Calculated properties

MgLiP [R3̄m, #166] was studied in PBEsol, where its calculated min. direct gap equals 1.991 eV.
Ba5SnS6 [C2/m] was studied in PET-MAD-S 1.6 (machine-learned potential), where its volume per atom equals 31.6 Å3/atom.